HISS predicts that O vacancy with added N near the amorphous SiO2/amorphous InGaZnO4 interface (model 2) (0.5 Å into the amorphous SiO2 from interface 2) (remark: one site in one model; includes a wider rearrangement of the stack; the same calculation in HSE06 missed its lab check) has a (+3/+2) charge transition level above the a-InGaZnO4 VBM of 2.09 eV and a (0/-1) charge transition level above the a-InGaZnO4 VBM of 2.84 eV.